DFT results

| formula | symmetry | theory | result |
|---|---|---|---|
| AgNiPdO4 | Imma | r²SCAN+U | number of electrons in occupied 4d states per Ag atom 9.6; centroid of the occupied Ag 4d PDOS (E_F = 0) -2.48 eV; number of electrons in occupied 3d states per Ni atom 8.1; centroid of the occupied Ni 3d PDOS (E_F = 0) -3.52 eV; number of electrons in occupied 4d states per Pd atom 7.9; centroid of the occupied Pd 4d PDOS (E_F = 0) -4.14 eV |
| RbCoMnSe3 | P21/m | r2SCAN | E_form -0.8 eV per atom |